First-principles data

With r2SCAN meta-GGA, we obtain for the (H_i–V_B) defect complex in hexagonal BN (at the measured lattice, charge -1, C2v symmetry, atom: the defect's H, with 1 N as neighbours) a H···A distance (A = nearest acceptor faced by N–H, here N) of 1.86 Å, a D···A distance (N–H···N, nearest acceptor faced by the bond) of 2.69 Å and a ∠N–H···N (nearest acceptor faced by N–H) of 136 deg.